| compound | method | remark | result |
|---|---|---|---|
| Cr3W/amorphous HfO2 | r2SCAN with HSE06 band edges | a learned potential made the glass; doubtful | hole barrier 3.966 eV |
| ZnSiO3(100) [C2/c] on GaN(10-10) [P63mc] | r2SCAN+rVV10 | - | work of separation 2.07 J/m²; shortest distance across 1.92 Å; interface dipole -0.01 eV |